{"compound": "Rh", "method": "AM05", "near-Fermi-level density of states (DOS, window half-width ≈ 0.2 eV) [states/eV per atom]": 1.291, "mean Fermi speed [10⁵ m/s]": 6.174}
{"compound": "fcc Li", "method": "LDA", "near-Fermi-level density of states (DOS, window half-width ≈ 0.2 eV) [states/eV per atom]": 0.503, "mean Fermi speed [10⁵ m/s]": 7.813}
{"compound": "TiMoN₂", "space_group": "P6₃/mmc", "system": "(0001)-plane biaxial strain: -3%, cell clamped out of plane", "method": "PBE", "near-Fermi-level density of states (DOS, window half-width ≈ 0.2 eV) [states/eV per atom]": 0.574, "ΔE vs. the undeformed cell [meV per atom]": 42.87, "average in-plane normal stress (+ tensile, − compressive) [GPa]": -24.81}
{"compound": "Sn₂ZrTe₄Se₂", "system": "nanosheet", "method": "LDA", "near-Fermi-level density of states (DOS, window half-width ≈ 0.2 eV) [states/eV per atom]": 0.277}
{"compound": "face-centered tetragonal In", "method": "WC", "near-Fermi-level density of states (DOS, window half-width ≈ 0.2 eV) [states/eV per atom]": 0.469, "mean Fermi speed [10⁵ m/s]": 14.83}
{"compound": "cubic BaPbO₃", "space_group": "Pm3̄m", "method": "r2SCAN+D3(BJ)", "remark": "doubtful", "near-Fermi-level density of states (DOS, window half-width ≈ 0.2 eV) [states/eV per atom]": 0.123}
{"compound": "CsKCa₂P₂", "space_group": "Pmmm", "method": "SCAN", "near-Fermi-level density of states (DOS, window half-width ≈ 0.2 eV) [states/eV per atom]": 0.276}
{"compound": "Hf₅Al₂C₃", "space_group": "R3̄m", "method": "LAK", "near-Fermi-level density of states (DOS, window half-width ≈ 0.2 eV) [states/eV per atom]": 0.254}